When interstitial O in the near-interface region of the Al2O3/Al0.25Ga0.75N(0001) system (0.5 Å into the Al0.25Ga0.75N from interface 1, the Ga face, (0001), of Al0.25Ga0.75N against Al2O3, bonded to 1 Al + 3 Ga at charge +2, bonded to 1 Al + 2 Ga at charge -2) is calculated with DFT-HSE06 (remark: one site in one model; a metastable level; includes a wider rearrangement of the stack; the defect moves or rebonds away from this site; its depth differs with its charge; this method missed its lab check; includes rebonding), the position of the vertical -1 → -2 level above the top of the valence band of Al0.25Ga0.75N is 4.45 eV, the reorganisation energy released in charge state -2 after vertical charge transition from -1 is 1.46 eV, the position of the vertical -2 → -1 level above the top of the valence band of Al0.25Ga0.75N is 1.55 eV, the reorganisation energy released in charge state -1 after vertical charge transition from -2 is 1.45 eV and the 1D configuration coordinate offset ΔQ, charge states -1/-2 is 7.9 amu^½ Å.
We ran DFT-HSE06 on Ga on Si's site near the interface of Si3N4 on the polar faces of Al0.25Ga0.75N (5.6 Å into the amorphous Si3N4 from interface 1, the metal face, (0001), of Al0.25Ga0.75N against Si3N4, at a site bonded to 4 N) (remark: one site in one model; this method missed its lab check) and found that its position of the vertical 0 → -1 level above the top of the valence band of Al0.25Ga0.75N is 2.82 eV, its reorganisation energy released in charge state -1 after vertical charge transition from 0 is 1.20 eV, its position of the vertical -1 → 0 level above the top of the valence band of Al0.25Ga0.75N is 0.74 eV, its reorganisation energy released in charge state 0 after vertical charge transition from -1 is 0.89 eV and its 1D configuration coordinate offset ΔQ, charge states 0/-1 is 1.9 amu^½ Å.